Calculated properties

Calculations on an O atom (bonded to 2 In and 2 Ga; 3.62 Å from the defect) at an O vacancy holding one H (charge +1; as H on metal; the missing O was bonded to 3 In; nearest metals In at 2.1 Å, In at 2.3 Å, In at 2.5 Å, Zn at 3.4 Å and In at 3.5 Å) in amorphous In-Ga-Zn oxide (In:Ga:Zn = 5:1:6) with r2SCAN (remark: such values missed their lab check; a learned potential made the glass) yield a ¹⁷O quadrupole coupling constant (C_Q) of 3.00 MHz and an asymmetry ηQ of the quadrupole coupling tensor of 0.10.
Calculations on an O atom (bonded to 3 In; 2.85 Å from the defect) at an O vacancy holding two H (charge +2; as one H on metal and a hydroxyl; the missing O was bonded to 4 In; nearest metals In at 2.0 Å, In at 2.3 Å, In at 2.4 Å, In at 2.9 Å and In at 4.0 Å) in amorphous In2O3 with r2SCAN (remark: not checked against measurements; a learned potential made the glass; without the cell's charged background, about 0.2 eV higher per unit of positive charge; with the core hole its sign may differ) yield an initial-state O 1s binding energy relative to the average for oxygen in the defect-free film of 0.10 eV and an initial-state oxygen 1s core-electron binding energy minus that of the same atom without the defect of 0.59 eV.